Within PBEsol, with HSE06's band energies, chalcopyrite MgSiAs2 [I-42d] is found to have a μ(m*_DOS/m_0)^(3/2) for electrons of 110 cm²/(V s) and an electron mobility along the c axis of 450 cm²/(V s).
CoPtO2 [R-3m] was studied in DFT-r2SCAN, where its hyperbolic window width ΔE equals 1.01 eV, its metric chroma (C*) equals 3, its L* equals 73, its CIELAB red–green component equals 3, its CIE 1976 colour parameter b* equals -1 and its lowest plasma energy E_p over electric-field directions equals 0.12 eV.
Within HSE06+D3, Rb2Se2O5 [C2221] is found to have an enthalpy of formation of -1.32 eV per atom.
KInTe2 [I4/mcm] was studied in derived from AMSET without the carriers' screening of phonons (r²SCAN's bands fitted to HSE06's, with spin-orbit coupling), and from the phonons' Boltzmann equation (r²SCAN+rVV10), where its p-type zT_max at 300 K using the computed κ_lat equals 0.1208.
Within r²SCAN, with independent particles, ErFeIr intermetallic [No. 74] is found to have a film k at 193 nm of 1.90, a film RI at 193 nm of 1.53 and a thickness needed to block 193 nm light to OD 3 of 57 nm.
Within r²SCAN+rVV10, LaGeBi [Cmcm] is found to have a bulk elastic modulus of 64 GPa.
Within DFT-r2SCAN, a (111) slab of barium vanadium trisulfide (BaVS3) [No. 36] (remark: may be polar) is found to have a surface formation energy of 0.48 J/m^2.
yttrium hafnium nitride (YHf2N3) [No. 164] was studied in linear response in r²SCAN, where its EPC constant λ calculated with r2SCAN equals 0.59.